* OH-terminated α-cristobalite SiO2(101) with 4.9 OH nm⁻² as single silanols, reaction O-AlEt(OH)* + H2O → O-Al(OH)2* + C2H6 (co-reactant's ligand exchange; following O-H* + AlEt3 → O-AlEt2* + C2H6 and then O-AlEt2* + H2O → O-AlEt(OH)* + C2H6; the grafted Al is bonded to one O and one OH of the surface), 1.63 nm² cell: RPBE//r2SCAN+rVV10 (remark: not checked against measurements; includes a rearrangement of the surface) energy change on reactant adsorption (adsorbed minus separated) -0.81 eV
* monoclinic HfO2 in P21/c, complex of Ti replacing Hf and an O vacancy, on the O site with 3 Hf neighbours at a mean 2.08 Å, net spin 2 μB at charge 0 and 1 μB at charge -1, in a metastable form at charge -1: DFT-r2SCAN (remark: the spin is unsure; such barriers missed their lab check, and real ones can be far lower) classical barrier for electron capture at charge state 0 (configuration-coordinate diagram) 0.00 eV, Marcus barrier for electron capture in charge state 0 0.00 eV
* bare Al(111), ordered monolayer of the alkyne C10H18 (R-C≡CH → RCC* + ½ H2, R = octyl), 4.84 molecules per nm², 1 per cell: optB88-vdW on rev-vdW-DF2 geometries (remark: this kind of calculation missed its lab check; such changes were mostly too negative; noisy by about 0.05 eV; a thicker slab binds a little more weakly) work function shift ΔΦ on coating -1.39 eV
* fluorinated wurtzite ZnO(10-10), with 11.9 F per nm², surface Zn atom (bonded to O and 2 F, and to O of the adsorbate; 0.9 Å below the adsorbate-free surface's top heavy atom; one of 2 alike) beside reacted acetylacetone (enol) (split into C5H7O2 (on Zn) and H (on O)), coverage 0.75 per nm²: HSE06 ΔSCF on r2SCAN+rVV10 geometries (remark: its lab check passed, but had no case like this; the surface is metastable, as it has a lower form; its calibration, in a metal, may not carry over; other products may be lower) Zn 2p3/2 core ionization energy (relative to the vacuum level of the surface with no adsorbate, calibrated using one experimental peak) 1028.08 eV
* thermal atomic layer deposition of ruthenium on Ru(10-11) from ruthenium acetylacetonate (Ru(acac)3) and O3, doses: 10 Pa for 2 s then 100 Pa for 10 s, with 5 s purges, acac: acetylacetonate: a mean-field microkinetic model on rev-vdW-DF2 (worse than guessing on published processes) (remark: this model missed its lab check; the precursor already loosens a ligand as it lands; the model has no sink for the precursor's carbon, so any that stays limits growth; saturation is unsure, as dense layers rebuild the surface; no growth of Ru, with solid RuO2 favoured; that may be false, as this functional puts deposition too far uphill) net Ru growth per cycle at 100 °C 0.00 atoms/nm²
* hydrogenated amorphous silicon, with 10% H (modelled as H12Si108), reaction Si-Si + CH3OH → Si-OCH3 + H-Si of one molecule with one Si-Si bond, at one 2.43 Å bond picked for a low product, with the attacked Si bonded to 4 Si, and the leaving Si to 4 Si at angles of 62°, 91° and 119° to the bond, at the transition state: r2SCAN+rVV10 (remark: a learned potential made the glass; other bonds change too; a higher saddle may lie on the way) magnitude of the imaginary frequency with all other glass atoms fixed 867 cm⁻¹, attacked silicon to leaving silicon distance 2.47 Å, Si(attacked)–O(molecule) distance 2.72 Å, distance between the O of the molecule and the transferred H 1.24 Å, interatomic distance between the departing Si and the migrating H 1.96 Å
* rock salt-type AlN:Fe (4.17% of cations), stress-free, one quasi-random Al46Fe2N48 cell: r2SCAN+rVV10 volume per cation 16.55 Å3, total spin magnetic moment per cell, from a ferromagnetic starting configuration 2 Bohr magnetons
* Mg-Mo co-doped m-ZrO2 (P21/c), 6.25 cat% Mg and 6.25 cat% Mo, stress-free, one quasi-random Zr28Mg2Mo2O64 cell: DFT-r2SCAN (remark: not checked against measurements) total energy difference with respect to the polar Pca2_1 polymorph -40.6 meV per formula unit
* wurtzite GaN in P63mc, In on Ga's site next to interstitial F, charge 0, spin 1/2, about C1 symmetry, nucleus: In with 4 N at 2.12 to 2.14 Å, part of the defect, 3.44 Å from the atom with the most spin: r2SCAN on HSE06 geometries (remark: this charge is never the stable one; the isotropic part lacks core polarization) ¹¹⁵In isotropic hyperfine constant -0.71 MHz, ¹¹⁵In dipolar hyperfine coupling T (A∥ = A_iso + 2T) 0.32 MHz
* gas-phase dissociation Ti(OMe)4(AsH3) → Ti(OMe)3(AsH3) + OCH3: B2GP-PLYP-D3(BJ)//ωB97X-D3(BJ) (remark: not checked against measurements) bond dissociation energy at 0 K 4.24 eV
* C-type Y2O3, complex of Ge replacing Y and H in an interstitial position, charge +1, spin 1/2, on the Y site with 6 O at a mean 2.28 Å, about C1 symmetry, nucleus: O with 1 Ge at 1.85 Å and 3 Y at 2.33 to 2.54 Å, 1.85 Å from the atom with the most spin: DFT-HSE06 (remark: this charge is never the stable one) l = 1 component of the spin population in the atom's PAW sphere 0.099 electrons
* AlGaSb2 in P-4m2, K replacing Al, an ordered alloy: r2SCAN+rVV10 net atomic charge of K from Bader analysis, defect charge state -1 0.72 e, net atomic charge of K from Bader analysis, defect charge state -2 0.72 e
* initially adsorbate-free Mo(110) slab with S added at an areal density of 4.8 nm⁻², recoil ejection of Mo from the surface, kick along the outward normal to the Mo atom, which has 10 Mo-Mo and 1 Mo-S bonds to the surface and lies 1.83 Å below the highest atom, 0.84 nm² cell at 0 K, one trajectory after a recoil of 7.765 eV: r2SCAN molecular dynamics atomic-sphere magnetic moment of the Mo at t = 14.6 fs 0.00 Bohr magnetons, atomic-sphere magnetic moment of the Mo at t = 27.32 fs 1.60 Bohr magnetons, atomic-sphere magnetic moment of the Mo at t = 44.01 fs 2.66 Bohr magnetons, atomic-sphere magnetic moment of the Mo at t = 62.56 fs 3.45 Bohr magnetons, atomic-sphere magnetic moment of the Mo at t = 80.07 fs 3.76 Bohr magnetons, atomic-sphere magnetic moment of the Mo at t = 104.26 fs 4.09 Bohr magnetons
* tetragonal (P42/nmc) ZrO2 with Sc on 12.5% of the cation sites and W on 6.25% of the cation sites, stress-free, one quasi-random Zr26Sc4W2O64 cell: HSE06 on r2SCAN+rVV10 geometries (remark: not checked against measurements) shift of the highest occupied level from its position in the polar Pca2_1 phase, using anion alignment -0.19 eV, conduction band minimum relative to that of the polar Pca21 phase (aligned at the anions) 0.45 eV
* intermediate of the gas-phase ligand exchange MoH2(EtCp)2 + AlH3 → MoH3(EtCp) + AlH2(EtCp), singlet, with both the old and the new bonds: ωB97X-D3(BJ) r(Al–C) for the bond made in the reaction 1.96 Å, Mayer bond order for the aluminum–carbon bond established in the course of the reaction 0.99
* a-In2O3, In atom (bonded to 6 O; 3.94 Å from the defect) at interstitial H (charge +1; as a hydroxyl; nearest metals In at 2.7 Å, In at 2.7 Å, In at 2.7 Å, In at 3.2 Å and In at 3.8 Å): DFT-r2SCAN (remark: not checked against measurements; a learned potential made the glass; the structure isn't a minimum in HSE06; without the cell's charged background, about 0.2 eV higher per unit of positive charge; with the core hole its sign may differ) initial-state In 1s binding energy relative to the average for indium in the defect-free film -0.25 eV, change in the atom's initial-state In 1s binding energy on introducing the defect 0.07 eV
* gas-phase dissociative electron attachment e⁻ + MgCp(SiH3) → MgCp + SiH3⁻: CCSD(T)//ωB97X-D3(BJ) (remark: not checked against measurements) thermochemical threshold at 0 K 1.27 eV
* bare TiO2 anatase (101) surface, N atom (bonded to 2 C and Si, and to Ti of the surface) of intact adsorbed SiMe3(NMe2), coverage 0.86 per nm²: PBEsol ΔSCF on r2SCAN+rVV10 geometries (remark: not checked against measurements) N 1s binding energy shift vs. N bound to 2 C and Si in gas-phase DMATMS 0.49 eV
* aqueous-phase rupture of the Si–O linkage in Si(OSiH3)(OH)2-OH, a cluster mimicking SiO2, by a pair of HF molecules, 3 further explicit waters, etchant at 1 mol/L, its parts already together, associative path: ωB97M-V/SMD//B3LYP-D4 (remark: this method missed its lab check) ΔG(isolated reactants → TS3) at 25 °C with Si-O bond breaking and H transfer in TS3 29.8 kJ/mol, relative Gibbs energy of the post-reaction complex (25 °C, separated reactants as zero) -2.0 kJ/mol
* bare Cu(100), C atom (bonded to O and Mo, and to 2 Cu of the surface; one of 2 alike) of intact adsorbed Mo(CO)6, coverage 0.99 per nm²: RPBE ΔSCF on r2SCAN+rVV10 geometries (remark: its lab check passed, but had no case like this; at best metastable, as a reacted form is lower) C 1s binding energy (referenced to the Fermi level, calibrated to one measured line) 285.31 eV
* cluster of 2 Mg atoms on W(110) precovered with 0.5 ML of O at threefold sites in a (2×1) pattern, lowest form found, including any reaction with the surface: r2SCAN+rVV10 (remark: it reacts with the surface, and a lower structure may well be missing) shortest Mg-Mg internuclear distance in the cluster 2.83 Å, minimum distance to surface O atoms 1.98 Å, Hirshfeld net spin population N↑ − N↓ of the cluster 0.0 Bohr magnetons, E_adh (vs. isolated cluster at its as-adsorbed geometry, positive if bound) 4.45 eV
* amorphous Ga-Zn-O with Ga:Zn = 1:1, Ga atom (bonded to 4 O; 3.53 Å from the defect) (the higher in coupling of 2 such) at an O vacancy with one H 2.4 Å away (charge -1; as H on metal; the missing O was bonded to 1 Ga and 2 Zn; the metals nearest to the vacant site are Ga at 1.4 Å, Zn at 1.6 Å, Zn at 1.7 Å, Ga at 3.3 Å and Ga at 3.4 Å): LAK on r2SCAN geometries (remark: such values missed their lab check; a learned potential made the glass; metals trap two of the electrons) nuclear quadrupole coupling constant C_Q of ⁷¹Ga 15.9 MHz
* the third transition state in the aqueous cleavage of the Si-Ge bond of Si(GeH3)2(OH)-GeH3 (a cluster model of SiGe) by HF2⁻ with NH4⁺, 3 further explicit waters, etchant at 1 mol/L, its parts already together, associative path; at this point: 2 H transfers: B3LYP-D4/C-PCM length of the Si–Ge bond to the leaving group 4.150 Å, magnitude of the imaginary vibrational frequency 1152 cm⁻¹
* θ-Al2O3 in C2/m, Ca in an interstitial position, in the lowest form on its migration path: DFT-PBEsol (remark: not checked against measurements) min eig(Pij), elastic dipole tensor, q = +2, EF − E_VBM = 0 (positive for expansion) 13.4 eV, median eigenvalue of Pij for q = +2 and EF = Ev (positive = lattice expansion) 16.6 eV, largest principal value of the elastic dipole tensor in charge state +2 with the Fermi level at the VBM (positive for lattice expansion) 37.2 eV
* adsorbed SiCl4 on the Ni-terminated δ-phase Ni2Si(100) slab (lattice parameters b < a < c) with a preadsorbed Cl coverage of 5.7 nm⁻², 1.05 nm² cell: r2SCAN+rVV10//rev-vdW-DF2 (remark: the same calculation in rev-vdW-DF2 missed its lab check on clean surfaces) adsorption energy E_ads (negative = bound) -0.85 eV, adsorption energy difference from the bare surface (positive if weaker) 0.30 eV
* pristine TiN(100), C atom (in C2H6N; bonded to 3 H and N; one of 2 alike) of the adsorbed product of the step ZrCp(NMe2)3 → Zr(C5H5)(NMe2)2* + NMe2*, coverage 0.86 per nm²: r2SCAN on r2SCAN+rVV10 geometries (remark: the program warned about the relaxation's electronic state; the product may have lower forms) ground-state Bader charge of C 0.36 e
* β-Si3N4(0001) with 6.0 NH2 and 6.0 NH per nm², band of the N-H stretch of hydrogen-bonded NH2 bonded to Hf and Si (one mode per cell) at the reacting site after the step N-H* + HfCl4 → N-HfCl3* + HCl, 1.5 nm² cell: DFT-PBEsol (remark: the product may have lower forms) ⟨d⟩ of the stretching bonds 1.041 Å
* CdTe:In (F-43m, N_In = 2.3×10²⁰ cm⁻³, 1.56% of Cd sites), periodic array of neutral dopants, at the undoped r2SCAN+rVV10 lattice, site symmetry -43m: DFT-r2SCAN (remark: not checked against measurements) ⟨dNN⟩ around In 2.878 Å, In off-center displacement 0.00 Å, mean undoped-host bond length at the substitution site 2.822 Å
* HfZrO4 in Pc, Rh on Hf's site, polar orthorhombic phase, Hf and Zr in alternate (001) planes, charge -2, spin 1/2, about C1 symmetry, nucleus: O with 2 Zr at 2.05 to 2.17 Å and 1 Hf at 2.09 Å, 2.64 Å from the atom with the most spin: r2SCAN on HSE06 geometries (remark: in a test radical the isotropic part was over 25% off the all-electron value) ¹⁷O isotropic hyperfine coupling constant -24.2 MHz, electron–nuclear dipolar coupling constant T for ¹⁷O (A∥ = A_iso + 2T) -4.74 MHz
* amorphous SiO2 between Mo(110) electrodes with 1.8 more O per nm², added N atom (bonded to 1 Si at 1.74 Å and 3 Mo at 2.14 Å; 1.5 Å outside the electrode's outer plane) at N on O's site (1.5 Å outside the electrode's outer plane) in a stack: PBEsol ΔSCF on r2SCAN geometries (remark: atoms' shifts narrowly missed their lab check; one small model of the interface; the stack has a lower, rebuilt form; the oxide's binding energies are probably too high) N 1s BE (vs. EF, calibrated to one measured line) 397.33 eV
* InGaZnO4 (amorphous), reaction In-O + HCl → In-Cl + H-O of one molecule with one In-O bond, at one 2.09 Å bond picked as typical, with the attacked In bonded to 5 O, and the leaving O to 1 Ga, 1 Zn and 1 In at angles of 102° and 137° to the bond, in the product: r2SCAN+rVV10 (remark: a learned potential made the glass; other bonds change too; the molecule falls apart with no barrier; the attacked bond doesn't fully break) distance of the departing oxygen atom from the attacked indium atom 2.26 Å, In(attacked)–Cl(molecule) distance 2.47 Å, distance between the Cl of the molecule and the transferred H 2.67 Å, interatomic distance between the departing O and the migrating H 1.01 Å
* an O vacancy with added H near the interface of amorphous ZrO2 on amorphous Al2O3, 0.9 Å into the amorphous Al2O3 from interface 1: DFT-HSE06 (remark: one site in one model) net spin moment, q = 0 1 Bohr magnetons, shortest interatomic distance from the H atom to a bonded neighbour, Al, charge state 0 1.666 Å, atomic charge of H in the intrinsic atomic orbital basis, charge state 0 -0.28 e, largest Hirshfeld atomic magnetic moment, on Zr, in charge state 0 0.45 Bohr magnetons